DFT results

r²SCAN run on Pd20ZnCd3 (I4/mmm) finished: average DOS within approximately ±0.4 eV of the Fermi level = 1.169 states/eV per atom, energy relative to the composition-weighted average of Pd5Zn and Pd5Cd in their P4/mmm forms = 10.93 meV/atom
r²SCAN run on TiMoSi (P31m), Hf incorporated on the Ti sublattice, sublattice concentration 1/9 finished: average DOS within approximately ±0.4 eV of the Fermi level = 0.788 states/eV per atom
HSE06 run on W2MoReS8 (Imm2), Bi substituting for W, 1 in 4 finished: average DOS within approximately ±0.4 eV of the Fermi level = 0.253 states/eV per atom
rVV10 run on Cu2Te (Cmcm), neutral Cu vacancy (10-fold site), 36-atom cell finished: average DOS within approximately ±0.4 eV of the Fermi level = 0.461 states/eV per atom
HSE06 run on Y2CuGa (P4/mmm), Li incorporated on the Ga sublattice, sublattice concentration 1/8 finished: average DOS within approximately ±0.4 eV of the Fermi level = 0.557 states/eV per atom
OFR2 run on Ba3MgY3Se8 (R-3m) finished: average DOS within approximately ±0.4 eV of the Fermi level = 0.221 states/eV per atom
LAK run on NbRu3Ge2 (P4/mmm) finished: average DOS within approximately ±0.4 eV of the Fermi level = 0.514 states/eV per atom
HSE06 run on Ag3AuIn8 (P422) (remark: doubtful) finished: average DOS within approximately ±0.4 eV of the Fermi level = 0.311 states/eV per atom
LDA run on Ti4SnC2Se (P-6m2) finished: average DOS within approximately ±0.4 eV of the Fermi level = 0.434 states/eV per atom
HSE06 run on Pt5Ag6 (Cm) finished: average DOS within approximately ±0.4 eV of the Fermi level = 0.353 states/eV per atom
HSE06 run on Ba4SbS2 (P21/m), neutral antisite Sb on the S sublattice, 28-atom host supercell finished: average DOS within approximately ±0.4 eV of the Fermi level = 0.452 states/eV per atom
vdW-DF3-opt2 run on Ga3Al2P3Sb2 (R3m) finished: average DOS within approximately ±0.4 eV of the Fermi level = 0.049 states/eV per atom
HSE06 run on Sc3PtC (Imma), neutral Pt-site vacancy, 30-atom host supercell finished: average DOS within approximately ±0.4 eV of the Fermi level = 0.565 states/eV per atom
HSE06 run on Ti3Co2Au3 (P-62m), Cu incorporated on the Au sublattice, sublattice concentration 1/9 finished: average DOS within approximately ±0.4 eV of the Fermi level = 0.385 states/eV per atom
PBEsol run on SrCuO2 (Cmcm) finished: average DOS within approximately ±0.4 eV of the Fermi level = 0.178 states/eV per atom
optB86b-vdW run on Sr2Rh4InAs3 (P-4m2) finished: average DOS within approximately ±0.4 eV of the Fermi level = 0.614 states/eV per atom
PBEsol run on Co2Si (Pnma) finished: average DOS within approximately ±0.4 eV of the Fermi level = 0.993 states/eV per atom, spin polarization P close to the Fermi level = -3.98 %, maximum site-projected spin moment = 0.301 μ_B
PBEsol run on SrRuIrO6 (P312) finished: average DOS within approximately ±0.4 eV of the Fermi level = 0.581 states/eV per atom, spin polarization P close to the Fermi level = 13.02 %, maximum site-projected spin moment = 0.668 μ_B
PBEsol run on CaCu2O3 (Pmmn) finished: average DOS within approximately ±0.4 eV of the Fermi level = 0.281 states/eV per atom
HSE06 run on A15 W3Si (Pm-3n) finished: average DOS within approximately ±0.4 eV of the Fermi level = 0.342 states/eV per atom, Hill shear modulus = 158.1 GPa, VRH-averaged elastic modulus E = 404.6 GPa, elastic stiffness constant C11 = 588.8 GPa, elastic stiffness constant C12 = 164.7 GPa, elastic stiffness constant C44 = 129.7 GPa
HSE06 run on BaRhIrSn2 (P4/nmm), Ag incorporated on the Rh sublattice, 10% Ag doping finished: average DOS within approximately ±0.4 eV of the Fermi level = 0.526 states/eV per atom
OFR2 run on TiMo2TaSi4 (Pmm2), vanadium incorporated on the Mo sublattice (next to 2 Mo, 6 Si and 4 Ta), sublattice concentration 1/8 finished: average DOS within approximately ±0.4 eV of the Fermi level = 0.479 states/eV per atom
PBEsol run on In3S4 (I41/amd), Zr incorporated on the In sublattice (6-fold site), sublattice concentration 1/12 finished: average DOS within approximately ±0.4 eV of the Fermi level = 0.390 states/eV per atom
optB86b-vdW run on NbW7 (P4/mmm), Mo substituting for W (site 4 of 4), 1 in 28 finished: average DOS within approximately ±0.4 eV of the Fermi level = 0.424 states/eV per atom
r²SCAN+SOC run on WGe2 (I4/mmm), Sb incorporated on the Ge sublattice, sublattice concentration 1/18 finished: average DOS within approximately ±0.4 eV of the Fermi level = 0.235 states/eV per atom
PBEsol run on MnSn2SbO8 (Cmmm) finished: average DOS within approximately ±0.4 eV of the Fermi level = 0.163 states/eV per atom, spin polarization P close to the Fermi level = 88.48 %, maximum site-projected spin moment = 3.357 μ_B
r²SCAN run on rhombohedral LaNiO3, Cr incorporated on the Ni sublattice, sublattice concentration 1/8 finished: average DOS within approximately ±0.4 eV of the Fermi level = 0.168 states/eV per atom, spin polarization P close to the Fermi level = 92.28 %, total magnetization of the cell = 10 μ_B, maximum site-projected spin moment = 1.994 μ_B
HSE06 run on CaPt3P (C2/m), neutral Ca-site vacancy, 30-atom host supercell finished: average DOS within approximately ±0.4 eV of the Fermi level = 0.324 states/eV per atom
PBEsol run on IrCoNi2Al4 (I4mm) finished: average DOS within approximately ±0.4 eV of the Fermi level = 0.507 states/eV per atom
PBEsol run on Zr2Ni3 (Cmce) finished: average DOS within approximately ±0.4 eV of the Fermi level = 1.002 states/eV per atom
AM05 run on YPd2Al (P63/mmc), neutral antisite Y on the Al sublattice, 32-atom host supercell finished: average DOS within approximately ±0.4 eV of the Fermi level = 0.546 states/eV per atom
optPBE-vdW run on CaCuSn (P31m), neutral Sn-site vacancy, 27-atom host supercell finished: average DOS within approximately ±0.4 eV of the Fermi level = 0.528 states/eV per atom